First-principles data

* AlIn5N4As2 (P3m1), neutral arsenic vacancy (next to 4 In), 36 atoms per supercell: PBEsol DOS near E_F (about ±0.4 eV) 0.151 states/eV per atom
* Fe4Pt4Pd2Mn5Ni (P2/m): HSE06 (remark: not the ground state) DOS near E_F (about ±0.4 eV) 0.262 states/eV per atom, electron spin polarization in an energy window around E_F -24.71 %, largest single-site spin moment (m_max) 4.213 μB
* H2InAsO5 (P-1), Si substituting for As, 1 in 4: HSE06 calculated largest eigenvalue gap in the neighborhood of the Fermi level 2.412 eV, calculated energy separation between the highest filled and lowest empty states 2.412 eV, total magnetization of the cell 1 μB, largest single-site spin moment (m_max) 0.685 μB
* FeCo7Ni2 (P3m1), Ru substituting for Co (site 2 of 7), 14.3% Ru: HSE06 DOS near E_F (about ±0.4 eV) 0.414 states/eV per atom, electron spin polarization in an energy window around E_F -37.36 %, total magnetization of the cell 17.38 μB, largest single-site spin moment (m_max) 3.161 μB
* L12 Rh3Sc, (311)-oriented surface, thickness t = 4.7 Å: LDA workfunction 4.5 eV
* SrBaNCl (R3m), neutral barium vacancy, 28 atoms per supercell: TASK total magnetization of the cell 2.001 μB, largest single-site spin moment (m_max) 0.465 μB
* IrBiO4, (001) film, about 7 Å thick (on the ordered crystal's own axes), with As for the outermost Bi: PBEsol CBM depth below vacuum 5.8 eV
* AgSr2O2Br (R-3m), (11-20)-oriented surface, thickness t = 4.0 Å: r2SCAN CBM depth below vacuum 1.4 eV
* MnK4Br6 (R-3c), neutral potassium vacancy (8-fold site), 44 atoms per supercell: r2SCAN+rVV10 total magnetization of the cell 19 μB, largest single-site spin moment (m_max) 4.487 μB
* Ti5Se4 (I4/m): rev-vdW-DF2 DOS near E_F (about ±0.4 eV) 0.788 states/eV per atom
* SnVO4 (I41md), (100)-oriented surface, thickness t = 9.8 Å: HSE03 DOS near E_F (about ±0.2 eV) 0.123 states/eV per atom, electron spin polarization in an energy window around E_F 100 %, largest single-site spin moment (m_max) 1.565 μB
* SrGeV2O8 (C2/m): PET-OMat-S (machine-learned potential) (remark: without LO-TO splitting) maximum zone-center phonon frequency (no LO-TO splitting) 939 1/cm
* HfTeSe4 (C2/m), neutral tellurium vacancy, pure-element reservoirs, 36-atom supercell: PBEsol (remark: doubtful: it includes the strain energy of another functional's geometry) E_f 1.4 eV
* GaCu2Ti3 (P4/mmm), (110)-oriented surface, thickness t = 7.9 Å: HSE06 workfunction 4.0 eV
* TaTi2Ge6 (C222), (001)-oriented surface, thickness t = 6.7 Å: PBEsol+DMFT maximum PM-phase persistent d-shell moment 0.272 μB, max. instantaneous d moment 1.663 μB, quasiparticle mass renormalization 1.126
* Bi2FeGd6 (P-62m): PBEsol+DMFT maximum PM-phase persistent d-shell moment 0.625 μB, max. instantaneous d moment 1.970 μB